We ran r²SCAN on an O atom (bonded to 2 In, 1 Ga and 1 Zn; 3.75 Å from the defect) at an O vacancy (charge +2; the missing O was bonded to 1 Ga and 3 Zn; nearest metals Zn at 2.1 Å, Zn at 2.6 Å, Zn at 2.7 Å, Ga at 2.9 Å and In at 3.5 Å) in amorphous InGaZnO4 (remark: not checked against measurements; a learned potential made the glass; without the cell's charged background, about 0.2 eV higher per unit of positive charge; with the core hole its sign may differ) and found that its initial-state O 1s core-level binding energy shift relative to the O average in the defect-free film is 0.11 eV and its initial-state ΔBE(O 1s) vs. the same atom without the defect is 0.00 eV.

We ran r²SCAN on an O atom (bonded to 1 In and 3 Zn; 2.91 Å from the defect) at an O vacancy holding one H (charge -1; as H on metal; the missing O was bonded to 1 In and 3 Zn; nearest metals Zn at 1.6 Å, Zn at 1.8 Å, In at 2.0 Å, Zn at 2.2 Å and Zn at 3.1 Å) in amorphous In-Ga-Zn oxide (In:Ga:Zn = 5:1:6) (remark: not checked against measurements; a learned potential made the glass; it may ionize in a larger cell; metals trap two of the electrons, and in HSE06 such forms are almost never as stable as charge +1; without the cell's charged background, about 0.2 eV higher per unit of positive charge; with the core hole its sign may differ) and found that its initial-state O 1s core-level binding energy shift relative to the O average in the defect-free film is 0.49 eV and its initial-state ΔBE(O 1s) vs. the same atom without the defect is 0.18 eV.